Calculated properties

Task: estimate the r²SCAN result for an O atom (neighbours Ga at 1.83 Å (which has 4 O), Zn at 2.07 Å (4 O), In at 2.18 Å (5 O); H at 2.06 Å; 2.06 Å from the defect) at interstitial H (charge 0; as H on metal; nearest metals Zn at 2.0 Å, Ga at 2.5 Å, Zn at 2.6 Å, Ga at 2.8 Å and Ga at 3.2 Å) in amorphous InGaZnO$_4$ (remark: a learned potential made the glass; the structure isn't a minimum in HSE06; this form is never the stable one in HSE06).
Answer: ¹⁷O isotropic hyperfine coupling constant -95.0 MHz, principal ¹⁷O HFCC (smallest in magnitude) -70.0 MHz, intermediate-magnitude ¹⁷O A-tensor principal component -71.0 MHz and principal value of A(¹⁷O) with the largest magnitude -143 MHz